Simulation summary

rock-salt CaTe (Fm-3m) by PBEsol => isotropic shear modulus μ (Hill approximation) 25.37 GPa, Hill-averaged Young's modulus 62.99 GPa, C11 94.09 GPa, C12 13.85 GPa, C44 18.51 GPa, Poisson's ratio (Hill) 0.241
rhombohedral F6NaRu (#148) by SevenNet-l3i5 (machine-learned potential) (remark: doubtful: it relaxed to a cell whose proportions differ from the given one's by over 8%) => isotropic shear modulus μ (Hill approximation) 6.66 GPa, Hill-averaged Young's modulus 13.35 GPa, C11 11.78 GPa, C12 -5.62 GPa, C13 5.70 GPa, C33 22.07 GPa
Cd$_{2}$NaCsSb$_{2}$ (No. 164) by SevenNet-l3i5 (machine-learned potential) => isotropic shear modulus μ (Hill approximation) 9.26 GPa, Hill-averaged Young's modulus 23.73 GPa, C11 41.89 GPa, C12 19.08 GPa, C13 9.55 GPa, C33 19.13 GPa
SrSc2TiO6 (P-3m1) by PET-OMat-S (machine-learned potential) => isotropic shear modulus μ (Hill approximation) 40.35 GPa, Hill-averaged Young's modulus 110.0 GPa, C11 170.9 GPa, C12 100.7 GPa, C13 115.4 GPa, C33 220.1 GPa
LaCN$_{2}$F (No. 63) by PET-OMAD-S (machine-learned potential) => isotropic shear modulus μ (Hill approximation) 29.64 GPa, Hill-averaged Young's modulus 80.08 GPa, Poisson's ratio (Hill) 0.351, isotropic aggregate V$_{P}$ 5.102 km/s, speed of sound (shear waves, polycrystal) 2.446 km/s, Debye temperature from elastic constants 345.9 K
Zr$_{2}$Na$_{2}$RbCsO$_{6}$ (No. 38) by MACE-MPA-0 (machine-learned potential) => isotropic shear modulus μ (Hill approximation) 17.64 GPa, Hill-averaged Young's modulus 46.91 GPa, frequency of the highest optical mode at Γ in the computed cell 684.1 1/cm, Poisson's ratio (Hill) 0.330, isotropic aggregate V$_{P}$ 4.087 km/s, speed of sound (shear waves, polycrystal) 2.061 km/s
Ni$_{10}$CrV (No. 12) by PET-OMat-S (machine-learned potential) => isotropic shear modulus μ (Hill approximation) 97.05 GPa, Hill-averaged Young's modulus 250.4 GPa, frequency of the highest optical mode at Γ in the computed cell 298.1 1/cm, alloy formation enthalpy from the Cmmm parent compounds CrNi$_{5}$ and VNi$_{5}$ -1.466 meV atom⁻¹, Poisson's ratio (Hill) 0.290, isotropic aggregate V$_{P}$ 6.131 km/s
NiNb$_{2}$Si$_{2}$ (No. 127) by PET-OMat-S (machine-learned potential) => isotropic shear modulus μ (Hill approximation) 89.33 GPa, Hill-averaged Young's modulus 229.9 GPa, C11 261.0 GPa, C12 106.2 GPa, C13 161.8 GPa, C33 244.5 GPa
ScAl$_{2}$YO$_{6}$ (No. 1) by SevenNet-0 (machine-learned potential) => isotropic shear modulus μ (Hill approximation) 54.58 GPa, Hill-averaged Young's modulus 144.9 GPa, Poisson's ratio (Hill) 0.327, isotropic aggregate V$_{P}$ 7.193 km/s, speed of sound (shear waves, polycrystal) 3.647 km/s, Debye temperature from elastic constants 539.4 K
MoTi$_{3}$C$_{2}$As$_{2}$ (No. 156) by PBEsol => isotropic shear modulus μ (Hill approximation) 131.4 GPa, Hill-averaged Young's modulus 323.9 GPa, C11 336.4 GPa, C12 116.7 GPa, C13 140.6 GPa, C33 350.1 GPa
InSnNi$_{2}$ (No. 123) by SevenNet-l3i5 (machine-learned potential) => isotropic shear modulus μ (Hill approximation) 7.28 GPa, Hill-averaged Young's modulus 21.33 GPa, C11 115.9 GPa, C12 88.09 GPa, C13 101.6 GPa, C33 115.6 GPa
GaHg$_{2}$CuTe$_{3}$S (No. 8) by PET-OMat-S (machine-learned potential) => isotropic shear modulus μ (Hill approximation) 17.50 GPa, Hill-averaged Young's modulus 46.20 GPa, frequency of the highest optical mode at Γ in the computed cell 266.7 1/cm, alloy formation enthalpy from the I-42m parent compounds CuHg$_{2}$GaTe$_{4}$ and CuHg$_{2}$GaS$_{4}$ 15.01 meV atom⁻¹, Poisson's ratio (Hill) 0.320, isotropic aggregate V$_{P}$ 3.158 km/s